polar orthorhombic (Pca21) ZrO2 with Cd on 6.25% of the cation sites and compensating vacancies on 3.12% of the O sites, stress-free, one quasi-random Zr30Cd2O62 cell, uniform polarization reversal with the polar and spacer layers swapping roles
functional: LDA
remark: not checked against measurements
ferroelectric switching barrier: 49.2 meV per formula unit
energy difference between the reversed and initial states at fixed dopant positions: 42.4 meV per formula unit
spontaneous polarisation along c, taken as half the switched charge: 50.4 μC cm⁻²

cation-codoped polar orthorhombic ZrO2 containing Ga (3.12% of cation sites) and Nb (3.12% of cation sites), zero stress, one Zr30GaNbO64 SQS supercell, best unconstrained minimum-energy path found for switching 32 f.u.
functional: HSE06 on r²SCAN+rVV10 geometries
remark: not checked against measurements
ferroelectric switching barrier: 20.1 meV per formula unit

wurtzite-structure GaN with 16.7% of its cation sites occupied by Lu, -3% biaxially strained (0001) film, disorder represented by a single Ga40Lu8N48 SQS, concerted polarization flip through the flat-layered hexagonal structure
functional: LDA
remark: not checked against measurements
ferroelectric switching barrier: 578.8 meV per formula unit
energy difference between the reversed and initial states at fixed dopant positions: 2.4 meV per formula unit
spontaneous polarisation along c, taken as half the switched charge: 139.6 μC cm⁻²

(Mg, Zr)-codoped w-AlN with Mg on 25% and Zr on 25% of cation sites, σ = 0, Al24Mg12Zr12N48 SQS (one configuration), homogeneous P reversal, wurtzite → h-BN-like → inverted wurtzite
functional: r²SCAN+rVV10
remark: not checked against measurements
ferroelectric switching barrier: 46.5 meV per formula unit
energy difference between the reversed and initial states at fixed dopant positions: -2.4 meV per formula unit
spontaneous polarisation along c, taken as half the switched charge: 99.2 μC cm⁻²

polar orthorhombic (Pca21) Hf0.5Zr0.5O2, (111) film at 0% biaxial strain, one quasi-random Hf16Zr16O64 cell, uniform polarization reversal with the polar and spacer layers swapping roles
functional: HSE06 on r²SCAN+rVV10 geometries
remark: not checked against measurements; may be too low, as this method's own top may lie elsewhere; another path to the same state is lower
ferroelectric switching barrier: 60.6 meV per formula unit

Sr-doped polar orthorhombic ZrO2 (Pca2₁) with Sr on 3.12% of cation sites and charge-compensating vacancies on 1.56% of O sites, zero stress, single Zr31SrO63 SQS cell, homogeneous polarization switching with polar and spacer layers interchanged
functional: PBEsol
remark: not checked against measurements
ferroelectric switching barrier: 42.5 meV per formula unit
energy difference between the reversed and initial states at fixed dopant positions: 20.6 meV per formula unit
spontaneous polarisation along c, taken as half the switched charge: 49.2 μC cm⁻²

o-ZrO2:Ge (Pca2₁, 6.25% of cations) with the dopants filling successive neighbouring cation planes stacked along [010], zero stress, Zr30Ge2O64 supercell, homogeneous switching via Pbcm with O atoms crossing the cation planes
functional: HSE06 on r²SCAN+rVV10 geometries
remark: not checked against measurements
ferroelectric switching barrier: 221.0 meV per formula unit

(Zn, Ta)-codoped w-GaN with Zn on 16.7% and Ta on 8.33% of cation sites, zero stress, one Ga36Zn8Ta4N48 SQS supercell, best unconstrained minimum-energy path found for switching 48 f.u.
functional: r²SCAN
remark: not checked against measurements
ferroelectric switching barrier: 104.9 meV per formula unit